Calculated properties

* K2NaRhH6 in P-3m1, neutral K vacancy, 30-atom cell: DFT (r2SCAN) net spin magnetic moment per cell 1 μ_B, largest local magnetic moment (spin contribution) 0.124 μ_B
* spinel Ni2GeO4, Zn incorporated on the Ge sublattice, 1 in 4: DFT (r2SCAN) unit-cell parameter a 8.219 angstrom, ⟨d_NN⟩ (dopant site, 4-fold coordination) 1.962 angstrom, atomic volume change ΔΩ/Ω_0 -0.114 %